{"formula": "HfMo2Ga2", "sg": "P4/mbm", "xc": "hybrid DFT (HSE06)", "mean density of states in a window of roughly ±0.2 eV centred on E_F [states/eV per atom]": 0.196}